At the rev-vdW-DF2 level, the band of the Si-O stretch of OH bonded to Si (mixed with the Si-O stretch of O bonded to Ru and Si; the highest in wavenumber of 3 such; one mode per cell) at the reacting site after the step O-H* + O-Ru(C5H5)* → (O)2Ru* + CpH (earlier: RuCp2 binds at O-H and loses Cp as CpH) on a-SiO₂ with 4.1 surface OH sites per nm² (in-plane cell area of 1.5 nm²) (remark: one small patch, and a learned potential made the glass; the product may have lower forms) shows a mean internuclear distance r of the bonds taking part in the stretch of 1.618 Å.